Computed values

DFT-r2SCAN predicts that Mg6Cu16Si7-type Nb6Ni16Ge7 has a spin polarisation of the current, negative for the minority spin of 0.00 %, a lowest plasma frequency of any direction of 1.80 eV, a highest plasma frequency of any direction of 1.80 eV, a resistivity times mean free path of 26.8 10⁻¹⁶ Ω m², a resistivity times mean free path, along the best axis of 26.8 10⁻¹⁶ Ω m² and a resistivity times mean free path, along the worst axis of 26.8 10⁻¹⁶ Ω m².
vdW-DF3-opt2 gives the (150) surface of YAlC (Cmcm) a surface energy of 1.41 J/m².